DFT results

We ran r2SCAN with spin–orbit coupling on Rb₅SbO₄Cl₂ (space group Amm2, orthorhombic) and found that its r2SCAN gap with the coupling is 3.61 eV.